Calculated properties

## bridged organosilica glass (SiCOH) with 25% CH2 and 75% O bridges (simulated as Si32C16O48H32), one Ne atom, energetically preferred site in one glass model, centered 2.33 Å from the nearest atom of the unperturbed network, closest approach Ne–H at 2.45 Å
PBE0-D3(BJ) on r²SCAN+rVV10 geometries results
remark: not checked against measurements; the glass is a bond-switching model
solution energy (from the free gas, negative if bound): -0.04 eV

## amorphous Si3N4 with one added Tl atom, q = +3, EF = Eg/2 above the VBM, average of the lowest-energy sites of all cells
DD-PBE0 on r²SCAN geometries results
remark: not checked against measurements; a learned potential made the glass; charge or spin leaves the guest in some cells; the guest binds to a flaw of the glass in some cells
solution energy (against a free Tl atom): 3.13 eV